Simulation summary

Calculations on a hexagonal Hf5Si3 (0001)/hexagonal CdSe (11-20) junction with r²SCAN+rVV10 yield a shortest interfacial contact distance of 2.63 Å and an interface dipole Δ of -1.38 eV. With r²SCAN+rVV10, we obtain for an orthorhombic Ir2Si (010)/polar orthorhombic ZrO2 (110) junction a shortest interfacial contact distance of 1.68 Å and an interface dipole Δ of 1.95 eV. Calculations on P63/mcm Sc5Si3(10-10) on Ia-3 La2O3(110) with r²SCAN+rVV10 yield a shortest interfacial contact distance of 2.03 Å and an interface dipole Δ of 2.40 eV. With r²SCAN+rVV10, we obtain for a monoclinic HfTe3 (001)/cubic Mg2Sn (111) junction a shortest interfacial contact distance of 2.85 Å and an interface dipole Δ of 1.48 eV.